compound  space group  system  theory  remark  isotropic ¹⁷⁷Hf hyperfine coupling a [MHz]  axial ¹⁷⁷Hf hyperfine coupling b (A∥ = a + 2b) [MHz]
monoclinic HfO2  P21/c  Fe on Hf's site, charge +2, spin 3, about C1 symmetry, nucleus: Hf with 7 O at 2.02 to 2.23 Å, 3.91 Å from the atom with the most spin  PBEsol on HSE06 geometries  hardly checked against measurements for such a metal; a lower, rearranged state exists; not a gapped ground state in this method; the isotropic part lacks core polarization  -3.74  0.12